{"formula": "HfO2", "sg": "No. 29", "case": "interstitial O neighboring interstitial O, charge -1, spin 1/2, about C1 symmetry, nucleus: O with 1 O at 2.01 Å and 3 Hf at 2.05 to 2.29 Å, part of the defect, 2.01 Å from the atom with the most spin", "xc": "HSE06", "remark": "this charge is never the stable one; the electron may be partly the host's own", "smallest-magnitude principal value of the ¹⁷O hyperfine tensor [MHz]": -25.8, "oxygen-17 hyperfine interaction tensor eigenvalue with the middle absolute value [MHz]": -26.3, "oxygen-17 hyperfine interaction tensor eigenvalue farthest from zero [MHz]": -210, "core spin-polarisation contribution to A_iso(¹⁷O) [MHz]": 52.1}